Computed values

Within DFT (PBE), TiSi (titanium monosilicide) in Cmmm is found to have an electronic density of states near the Fermi level (within about 0.2 eV) of 0.597 states/eV per atom. Within DFT (PBE), Ni (nickel) is found to have an electronic density of states near the Fermi level (within about 0.2 eV) of 1.683 states/eV per atom, a mean Fermi speed of 2.806 10⁵ m/s, a spin polarisation near the Fermi level of -79.03 %, a GH of 95.45 GPa, a VRH-averaged elastic modulus E of 246.9 GPa and a second-order elastic constant C11 of 278.7 GPa. Experiment gives it a shear modulus of 80 GPa, a Young's modulus of 207 GPa (bulk) and a C11 of 250 GPa (single crystal, 298 K, demagnetised). V6PN2 in P312 was studied in r2SCAN meta-GGA, where its electronic density of states near the Fermi level (within about 0.2 eV) equals 0.593 states/eV per atom. Within DFT (PBE), WHfO4 in Cmmm (at 8 GPa) is found to have an electronic density of states near the Fermi level (within about 0.2 eV) of 0.706 states/eV per atom. Within r²SCAN+D3(BJ), 1T-TiSe2 in P-3m1 (at 3 GPa) is found to have an electronic density of states near the Fermi level (within about 0.2 eV) of 0.251 states/eV per atom and a mean Fermi speed of 3.711 10⁵ m/s. PtCu3 in Pm-3m was studied in PW91, where its electronic density of states near the Fermi level (within about 0.2 eV) equals 0.417 states/eV per atom, its GH equals 50.10 GPa, its VRH-averaged elastic modulus E equals 136.2 GPa, its second-order elastic constant C11 equals 199.0 GPa, its second-order elastic constant C12 equals 142.4 GPa and its second-order elastic constant C44 equals 73.36 GPa. bct tin in I4/mmm (-3.6% uniaxial deformation along [100], cell otherwise fixed) was studied in r2SCAN meta-GGA, where its electronic density of states near the Fermi level (within about 0.2 eV) equals 0.508 states/eV per atom, its mean Fermi speed equals 16.04 10⁵ m/s and its uniaxial tensile stress (negative in compression) equals -2.790 GPa. AuB3P3 in Pm was studied in GFN1-xTB (tight binding), where its electronic density of states near the Fermi level (within about 0.2 eV) equals 0.212 states/eV per atom.